crystal  space group  case  functional  remark  result
hydroxylated rutile SnO2(110), with 4.7 terminal OH and 4.7 bridging OH per nm²  -  reaction O-Sn(NMe2)3* → O-Sn(NMe2)(NMeCH2)* + HNMe2 (hydrogen transfer between ligands; following O-H* + Sn(NMe2)4 → O-Sn(NMe2)3* + HNMe2; the grafted Sn is bonded to one O and one OH of the surface), 1.29 nm² cell  HSE06-D3(BJ)//r²SCAN+rVV10  not checked against measurements; a structure isn't fully relaxed; sensitive to the slab's thickness; the starting surface has a lower form  reaction energy including product desorption, at the best site found 1.97 eV
wurtzite AlN  P63mc  Cr on Al's site, charge +1, spin 1, about C3v symmetry, nucleus: Al with 4 N at 1.88 to 1.92 Å, 4.95 Å from the atom with the most spin  r²SCAN on HSE06 geometries  the isotropic part lacks core polarization  isotropic hyperfine parameter a for ²⁷Al 0.09 MHz; ²⁷Al dipolar hyperfine coupling b (A_∥ = a_iso + 2b) 0.14 MHz